DFT results

Within SevenNet-l3i5 (machine-learned potential), CuZnO₂ (P3m1, no. 156) is found to have a bulk modulus B_0 of 124 GPa.
In the lab, Ag (Fm-3m) shows a bulk modulus of 102 GPa. Within DFT-PBE, Ag (Fm-3m) is found to have a bulk modulus B_0 of 91 GPa.
Within PET-OMAD-S (machine-learned potential), Sn₂Si₄CGe₅ (P1, no. 1) is found to have a bulk modulus B_0 of 73 GPa.
ScAsO₄ (I4₁/a, no. 88) was studied in MACE-MPA-0 (machine-learned potential), where its bulk modulus B_0 equals 154 GPa.
Ba3RhTaO7 (I4mm) was studied in MACE-MPA-0 (machine-learned potential), where its bulk modulus B_0 equals 109 GPa.
Within MACE-MPA-0 (machine-learned potential), Pt₄SiGe₃ (Pm, no. 6) is found to have a bulk modulus B_0 of 155 GPa.
MgCdZn₂S₄ (P3m1, no. 156) was studied in PET-OMAD-S (machine-learned potential), where its bulk modulus B_0 equals 65 GPa.
Within DFT-PBE, InAlO₃ (R3m, no. 160) is found to have a bulk modulus B_0 of 182 GPa.
SrGa₂ (P6/mmm, no. 191) was studied in DFT-r2SCAN, where its bulk modulus B_0 equals 48 GPa.
ScTaC₂ (P6₃/mmc, no. 194) was studied in PET-OMat-S (machine-learned potential), where its bulk modulus B_0 equals 219 GPa.
Within MACE-MPA-0 (machine-learned potential), Al₃P₂As (I4̄m2, no. 119) is found to have a bulk modulus B_0 of 93 GPa.
TlBi2 (P6/mmm) was studied in DFT-PBE, where its bulk modulus B_0 equals 40 GPa.
Be₅Zn (P6/mmm, no. 191) (on the lattice of Be5Sc) was studied in PET-OMAD-S (machine-learned potential), where its bulk modulus B_0 equals 69 GPa.
Within SevenNet-0 (machine-learned potential), Pb2ZrNbO6 (P4/mmm) is found to have a bulk modulus B_0 of 160 GPa.
Within MACE-MPA-0 (machine-learned potential), In₅GaAlN₇ (R3m, no. 160) is found to have a bulk modulus B_0 of 124 GPa.
NiRhAl₂ (P4/mmm, no. 123) was studied in DFT-PBEsol, where its bulk modulus B_0 equals 190 GPa.